| Crystal | Symmetry | System | Method | Result | expt. |
|---|---|---|---|---|---|
| hafnium chloride (HfCl$_{4}$) | P2/c | under +4.5% shear between [010] and [001] | LDA | E(ε) − E(0) 2.131 meV per atom; shear stress τ 0.625 GPa | - |
| zinc-blende ZnS | - | - | B3LYP | computed E$_{g}$^dir 3.752 eV | band gap 3.6 eV (β, 0 K) |